Calculated properties

According to vdW-DF2, a (0 1 0)-oriented ordered Ta0.5Nb0.5Co surface (P2_1/m) (5.9 Å film) has a WF of 4.12 eV.
According to DFT-HSE06, a (1 0 0)-oriented ZnAgSrSi2 surface (I-4m2) (8.5 Å film) (remark: doubtful) has a WF of 3.59 eV.
At the r2SCAN+SOC level, the (110) surface of HfRuSb (F-43m) (17.7 Å film) shows a WF of 4.08 eV.
At the DFT (LDA) level, a (11-20)-oriented V4C2PS surface (P-6m2) (6.1 Å film) shows a WF of 5.25 eV.
According to GAM, the (101) surface of CaZr4Zn5 (P4/mmm) (6.6 Å film) has a WF of 3.48 eV.
According to DFT-HSE06, the (010) surface of CdSn5Se6 (C2/m) (6.3 Å film) (remark: doubtful) has a WF of 4.34 eV.
At the DFT (LDA) level, a sheet of TaBSe (R-3m) (2 layers) (remark: doubtful) shows a WF of 5.00 eV.
At the HISS level, a (1 0 0)-oriented NiRuMo2 surface (I4/mmm) (3.8 Å film) shows a WF of 4.25 eV.
At the DFT-r2SCAN level, a (0 0 1)-oriented CuZrHfSi4 surface (Cmcm) (7.3 Å film) shows a WF of 4.36 eV.
According to DFT-HSE06, a film with its surfaces parallel to the (001) planes of Sn6Fe4Y (about 9 Å thick (on the ordered crystal's own axes), with Pb for the outermost Sn) (remark: doubtful) has a WF of 4.01 eV.
At the DFT-r2SCAN level, a film with its surfaces parallel to the (001) planes of Mo2WNb3 (about 14 Å thick ({110} on the underlying cubic axes)) shows a WF of 4.61 eV.
At the WC level, a film with its surfaces parallel to the (10-10) planes of In2MgAs2 (about 10 Å thick (on the ordered crystal's own axes)) shows a WF of 4.78 eV.
At the DFT-r2SCAN level, a (1 0 0)-oriented CuNi2Co surface (I4/mmm) (5.2 Å film) shows a WF of 4.74 eV.
According to r2SCAN+SOC, a (1 1 1)-oriented Ir3Ru surface (Pm-3m) (11.0 Å film) has a WF of 5.38 eV.
According to r2SCAN+D3(BJ)-ATM, a (1 0 0)-oriented SnAg3 surface (I4/mmm) (4.2 Å film) (remark: doubtful: the k-mesh, or the interpolation on it, may be too coarse) has a WF of 4.25 eV.
At the optB88-vdW level, a (0 0 1)-oriented Sn2PdLa surface (Cmcm) (4.6 Å film) shows a WF of 4.25 eV.
According to r2SCAN+SOC, the (100) surface of Zr5GaSn2 (I4/mcm) (11.1 Å film) has a WF of 4.09 eV.
According to rVV10, a freestanding sheet of Bi2PoSe2 (R3m) (3 layers) (remark: doubtful) has a WF of 6.11 eV.
According to r2SCAN+SOC, a (1 1 0)-oriented AlMoWTi surface (F-43m) (6.6 Å film) has a WF of 4.56 eV.
At the DFT-HSE06 level, the (100) surface of SrHfIr2Al (I-4m2) (4.2 Å film) shows a WF of 3.22 eV.
According to DFT-r2SCAN, a (11-20)-oriented CrAuTe2 surface (R-3m) (3.9 Å film) has a WF of 5.32 eV.
According to DFT-r2SCAN, substitutional germanium on the bismuth site (Ge_Bi) in a sheet of BiZnCu (1 in 8) (remark: doubtful) has a WF of 4.04 eV.
According to DFT-r2SCAN, a film with its surfaces parallel to the (110) planes of InPd8 (about 12 Å thick ({100} on the underlying cubic axes), with Pt for the outermost Pd) has a WF of 5.67 eV.
At the HSE12 level, the (110) surface of LaCoPdP2 (P4/nmm) (6.2 Å film) shows a WF of 4.01 eV.
At the HSEsol level, a freestanding sheet of PtSnTaS6 (Cm) (2 layers) (remark: doubtful) shows a WF of 5.36 eV.
At the MS1 level, a (1 0 0)-oriented La2GeS5 surface (Pbam) (11.6 Å film) shows a WF of 5.56 eV.
At the DFT-r2SCAN level, the (10-11) surface of Mn3Sb2 (R-3m) (13.4 Å film) (remark: doubtful) shows a WF of 4.34 eV.
At the HISS level, a (11-20)-oriented V2CS surface (R-3m) (7.6 Å film) (remark: doubtful: this k-mesh is coarse for a metal) shows a WF of 4.26 eV.
At the BEEF-vdW level, the (10-10) surface of TiTa6Nb2 (P-3m1) (8.0 Å film) shows a WF of 4.14 eV.
According to DFT-HSE06, a (10-10) film of RuCoCu (about 9 Å thick, with Pt for the outermost Cu) (remark: doubtful) has a WF of 4.71 eV.
At the DFT-PBEsol level, a (0 0 1)-oriented In6Ni4La surface (I-42m) (14.2 Å film) shows a WF of 4.34 eV.
According to v2-sregTM, a (1 1 0)-oriented BiAu surface (Fm-3m) (10.3 Å film) has a WF of 4.49 eV.